DFT results

Ru(dmpd)2* → Ru(CH3C(CH)CHC(CH2)CH3)(dmpd)* + H* on Ru(0001) with 7.5 NH nm⁻² preadsorbed, 1.59 nm² cell, dmpd: 2,4-dimethylpentadienyl by rev-vdW-DF2 (remark: this method missed its lab check on clean surfaces' barriers; the layer has a lower arrangement that the search missed; it binds differently on the clean surface) → coverage-induced shift of the transition-state energy from its clean-surface value, both relative to the gas phase 1.53 eV
the reaction Ir(acac)3* → Ir(acac)2* + acac* on Ir(111) precovered with 3.7 CH3 per nm², 1.61 nm² cell, acac: acetylacetonate by optB88-vdW//rev-vdW-DF2 (remark: the same calculation in rev-vdW-DF2 missed its lab check on clean surfaces' barriers; the clean surface was searched harder than the layer; DFT didn't follow the whole path; the clean surface's value is doubtful) → coverage-induced shift of the transition-state energy from its clean-surface value, both relative to the gas phase 0.87 eV